{"compound": "substrate-free ZrO₂ film with a thickness of 8 cation layers, cut parallel to the (011) plane of the polar Pca21 crystal", "system": "polar axis c, with 1 × (O added as a peroxide) on each face per 38 Å² cell, faces named by its polarization as cut", "method": "r2SCAN+rVV10", "remark": "not checked against measurements; the film left that phase as it relaxed, and what it became depends on the search", "surface excess energy per unit area relative to the parent crystal and gaseous O₂ at 0 K, averaged over both sides [J/m^2]": 1.601, "energy measured from the monoclinic (P21/c) bulk and a reservoir of free O₂ at 0 K [meV per cation]": 507.4, "vacuum level difference between the polar faces (positive minus negative) [eV]": -0.01}
{"compound": "a free-standing (001) film of 8 cation layers cut from polar orthorhombic (Pca21) Hf0.5Zr0.5O2", "system": "polar axis c, Hf and Zr in alternate planes, in-plane lattice relaxed, with areas as cut, bare, faces named by its polarization as cut", "method": "LDA on r2SCAN+rVV10 geometries", "remark": "not checked against measurements; the film left that phase as it relaxed, and what it became depends on the search", "surface excess energy per unit area relative to the parent crystal, averaged over both sides [J/m^2]": 1.283, "total energy relative to the bulk m-phase (P21/c) [meV per cation]": 308.6, "vacuum level difference between the polar faces (positive minus negative) [eV]": 0.01}
{"compound": "substrate-free HfO₂ film with a thickness of 6 cation layers, cut parallel to the (011) plane of the polar Pca21 crystal", "system": "polar axis c, bare", "method": "r2SCAN+rVV10", "remark": "not checked against measurements; includes the effect of the field from its faces' net charge; it may have no barrier to the lower form; only metastable", "surface excess energy per unit area relative to the parent crystal, averaged over both sides [J/m^2]": 2.228, "total energy relative to the bulk m-phase (P21/c) [meV per cation]": 905.5, "ΔE above the lowest-energy configuration found for the same film [meV per cation]": 201}